First-principles data

Within r2SCAN+rVV10 with HSE06 band edges, interstitial H in SiSeS (P21/c) is found to have an E(−1/+1) - E$_{VBM}$ of 1.95 eV and an E$_{CBM}$ - E(−1/+1) of 1.75 eV.
The (10$\bar{1}$1) face of ZrAuGa (P$\bar{6}$m2) (outermost layer a half layer of Au, subsurface Ga) was studied in r2SCAN, where its work function φ equals 4.00 eV.
A Ga monovacancy (VGa) in ordered AgGa$_{0.5}$Al$_{0.5}$O$_{2}$ (P$\bar{3}$m1) was studied in r2SCAN with HSE06 band edges (remark: further charges may be stable), where its number of unpaired electrons in the +1 charge state equals 0.00, its number of unpaired electrons in the -2 charge state equals 1 and its number of unpaired electrons in the -3 charge state equals 0.00.
An isolated Ga impurity in LaAlGe (I4$_{1}$md) was studied in r2SCAN (remark: it replaces Ge), where its solution energy at the solubility limit equals -0.21 eV and its ΔV equals 2.4 Å³ per solute atom.
Within PBE0, the complex formed by W at the Hf position and H in an interstitial position (W$_\text{Hf}$–H$_\text{i}$) in ordered Hf$_{0.5}$Zr$_{0.5}$O$_{2}$ (Pc) (an ordered alloy) is found to have an E(+2/+3) - E$_{VBM}$ of 3.28 eV, an E(+1/+2) - E$_{VBM}$ of 3.60 eV, an E(0/+1) - E$_{VBM}$ of 4.19 eV, an E(−1/0) - E$_{VBM}$ of 4.52 eV and an E(−2/−1) - E$_{VBM}$ of 5.01 eV.
K at the Ba position (KBa) in BaAgScS$_{3}$ (Pnma) (in the growth that favours it most) was studied in r2SCAN with HSE06 band edges, where its defect formation enthalpy with the Fermi energy at midgap equals -0.19 eV.
Within r2SCAN, the (011) face of CaYCuSe$_{3}$ (Cmcm) (outermost layer Cu, subsurface Se) is found to have a surface formation energy of 0.49 J m-2.
Na$_\text{i}$ diffusion in MgO (singly positive) was studied in RPA+ on r2SCAN's orbitals (remark: this method missed its lab check), where its ΔE$_{m}$ for three-dimensional migration equals 0.33 eV.
Electron self-trapping in La$_{6}$WO$_{12}$ (R$\bar{3}$) was studied in r2SCAN, where its self-trapping energy equals 0.84 eV, its energy level below the conduction band minimum equals 1.84 eV and its structural distortion energy ΔE$_{dist}$ equals 1.00 eV.
The (001) face of SrGd$_{2}$O$_{4}$ (Pnma) (outermost layer O, subsurface O and Sr) was studied in r2SCAN, where its displacement of surface oxygen atoms away from the middle of the slab equals -0.23 angstrom.
Within HSE06, a native Ca interstitial (Ca$_\text{i}$) in ordered CaSe$_{0.2}$S$_{0.8}$ (C2/m) (remark: further charges may be stable) is found to have an E(+1/+2) - E$_{VBM}$ of 3.04 eV, an E$_{CBM}$ - E(+1/+2) of 0.19 eV, an E(0/+1) - E$_{VBM}$ of 3.18 eV and an E$_{CBM}$ - E(0/+1) of 0.05 eV.
Within r2SCAN, a disordered solid solution of Fe$_{0.5}$Mn$_{0.5}$Sn$_{2}$ (I4/mcm) is found to have a ΔH$_{mix}$ of 9.6 meV/atom, a regular-solution coefficient of the mixing energy of 0.115 eV per shared site, a ρ$_{calc}$ of 8.02 g/cm³ and a (V − V$_{Vegard}$)/V$_{Vegard}$ of 0.4 %.
The complex formed by Sc at the Zr position and F in an interstitial position (Sc$_\text{Zr}$–F$_\text{i}$) in m-ZrO$_{2}$ was studied in HSE06 (remark: Sc_Zr–F_i(0) can rearrange into a lower defect; the host may rearrange around Sc_Zr–F_i(0); Sc_Zr–F_i can rearrange into a lower defect), where its metastable E(−1/0) - E$_{VBM}$ equals 1.49 eV and its metastable E$_{CBM}$ - E(−1/0) equals 3.72 eV.
Within r2SCAN, the (210) face of Y$_{4}$ON$_{3}$ (Pm$\bar{3}$m) (outermost layer Y$_{2}$N$_{2}$, subsurface Y$_{2}$ON and, on the other side, outermost layer Y$_{2}$ON, subsurface Y$_{2}$N$_{2}$) is found to have a mean surface excess energy per unit area of 1.77 J m-2 and an isotropic part of the mean tensile surface stress of 1.2 N/m.
Within r2SCAN+rVV10, the (10$\bar{1}$2) face of CaMg$_{2}$Sb$_{2}$ (P$\bar{3}$m1) (outermost layer Sb, subsurface Mg) is found to have a displacement of surface antimony atoms away from the middle of the slab of 0.05 angstrom.
Within r2SCAN, a dilute Pd solute in Ti7TaN8 (Fm-3m) (remark: it replaces Ta; with a chemical potential of -1.56 eV for the replaced atom) is found to have a solution enthalpy referenced to the pure solute element of 2.81 eV.
Within r2SCAN, the (100) face of Sc$_{8}$CoNi$_{2}$ (C2/m) (outermost layer a half layer of Co, subsurface Sc) is found to have a surface formation energy of 1.44 J m-2.
Ga on Si's site next to P on Si's site in zinc-blende SiGe (F-43m) (an ordered alloy) was studied in HSE06 (remark: Ga_Si–P_Si(0) can rearrange into a lower defect; P_Si(+1) can rearrange into a lower defect), where its binding energy of the complex (> 0 is attractive) for Fermi level at the valence band maximum equals 0.30 eV, its binding energy of the complex (> 0 is attractive) for Fermi level in the middle of the gap equals 0.30 eV, its binding energy of the complex (> 0 is attractive) for Fermi level at the conduction band minimum equals 0.30 eV and its binding energy of the complex (> 0 is attractive) for neutral pair from neutral constituents equals 1.40 eV.
Within r2SCAN, the (110) face of Cu3Au-type HfIr$_{3}$ (outermost layer a half layer of Ir, subsurface HfIr) is found to have a direction-averaged surface stress (tensile positive) of 2.1 N/m.
A self-trapped electron in monoclinic HfO2 (P21/c) was studied in r2SCAN, where its self-trapping energy equals 0.08 eV, its energy level below the conduction band minimum equals 0.77 eV and its structural distortion energy ΔE$_{dist}$ equals 0.69 eV.
The complex formed by Hf at the Si position and P at the Si position (HfSi–PSi) in α-quartz SiO$_{2}$ was studied in HSE06, where its binding energy of the complex (> 0 is attractive) for Hf$_\text{Si}^{×}$ + P$_\text{Si}^{•}$ → (Hf$_\text{Si}$–P$_\text{Si}$)$^{•}$ equals 0.36 eV.
The (0001) surface of W2MoSe2S4 (P-6m2) (ending in S over W, S and Se) was studied in r2SCAN+rVV10, where its surface formation energy equals 0.13 J m-2.
The complex formed by B at the C position and F in an interstitial position (B$_\text{C}$–F$_\text{i}$) in 4H-SiC (P6$_{3}$mc) was studied in HSE06 (remark: B_C–F_i(+4) may not be converged), where its metastable E(+3/+4) - E$_{VBM}$ equals 0.79 eV and its metastable E$_{CBM}$ - E(+3/+4) equals 2.35 eV.
The (110) face of AgCoF$_{5}$ (C2/c) (outermost layer a half layer of F, subsurface F and F, from the bulk band edges) was studied in HSE06, where its valence band maximum below the vacuum level equals 10.76 eV.
Within r2SCAN, the (10$\bar{1}$1) face of NiAs-type AlAs (P6$_{3}$/mmc) (outermost layer a half layer of Al, subsurface As) is found to have a displacement of surface aluminum atoms away from the middle of the slab of -0.96 angstrom.
A S monovacancy (VS) in RbYS$_{2}$ (R$\bar{3}$m) was studied in r2SCAN+rVV10 with HSE06 band edges (remark: further charges may be stable), where its emission FWHM at 300 K for hole capture in charge state +1 equals 0.47 eV.
Within HSE06, interstitial H in La4Zr3O12 (P1) is found to have an E(−1/+1) - E$_{VBM}$ of 3.50 eV and an E$_{CBM}$ - E(−1/+1) of 1.97 eV.
The (10$\bar{1}$0) face of Rb$_{2}$PtC$_{2}$ (P$\bar{3}$m1) (outermost layer Rb, subsurface PtC$_{2}$) was studied in r2SCAN (remark: The ionisation energy lies outside the usual range, so it may be wrong), where its surface formation energy equals 0.25 J m-2.
Within r2SCAN with HSE06 band edges, F on O's site in Ba4PtTi2O10 (Cmce) (site 8f at 0 0.23 0.35, in the growth that favours it most) is found to have an E$_{form}$ at the VBM (q = +1) of -0.91 eV, an E$_{form}$ at the VBM (q = 0) of 1.87 eV and an E$_{form}$ at the VBM (q = -1) of 4.15 eV.
Within HSE06, the (110) face of filled skutterudite ThRu$_{4}$P$_{12}$ (outermost layer a half layer of P, subsurface P, from the bulk band edges) is found to have an E$_{vac}$ − E$_{CBM}$ of 4.63 eV.
Within r2SCAN+rVV10 with HSE06 band edges, a H monovacancy (VH) in C$_{12}$H$_{12}$Br$_{2}$CdN$_{2}$O$_{2}$ (P$\bar{1}$) (site 2i at 0.39 0.61 0.15, in equilibrium with the phases into which the crystal would decompose) is found to have an E$_{form}$ at the VBM (q = +1) of -0.43 eV, an E$_{form}$ at the VBM (q = 0) of 0.99 eV and an E$_{form}$ at the VBM (q = -1) of 4.86 eV.
Within r2SCAN, the (001) face of α-cristobalite GeO$_{2}$ (outermost layer O, subsurface Ge) is found to have a surface formation energy of 1.75 J m-2.